First-principles data

Mo6BiSe8 (space group R-3), neutral Mo vacancy, 30-atom cell, from the pure elements
functional: vdW-DF3-opt2
remark: doubtful: it includes the strain energy of another functional's geometry
defect formation enthalpy ΔHf: 2.11 eV

orthorhombic SrMgGe(001) surface (space group Pnma), 12.7 Å film
functional: HISS
calculated smallest direct gap: 0.346 eV

LaAl3Ge2 (space group P63/mmc), Cd substituting for Al (7-fold site), 1 in 18
functional: optPBE-vdW
DOS within ~0.4 eV of EF: 0.453 states/eV per atom

tetragonal LaCuAuGe2(100) surface (space group I-4m2), 4.3 Å film
functional: HSE06 hybrid DFT
remark: doubtful: it includes the strain energy of another functional's geometry
γ_surf: 1.18 J/m^2

tetragonal LaAu4(001) surface (space group I4/mmm), 9.7 Å film
functional: r2SCAN meta-GGA
DOS within ~0.2 eV of EF: 0.344 states/eV per atom

Ru4Ni3, (100) film, about 8 Å thick ({221} on the underlying cubic axes), with Fe for the outermost Ru
functional: DFT-LDA
work function: 4.42 eV

tetragonal Pd3Au (space group I4/mmm), neutral Pd monovacancy (site 1 of 2), 32-atom cell
functional: r2SCAN meta-GGA
DOS within ~0.4 eV of EF: 1.302 states/eV per atom

hexagonal ScAgGa (space group P-6m2), Ag-site Pd, 25% Pd
functional: r2SCAN meta-GGA
lattice parameter a: 4.443 Å
c: 3.181 Å
mean distance between the dopant and its 3 nearest neighbours: 2.534 Å
relative variation of the volume per atom: -1.671 %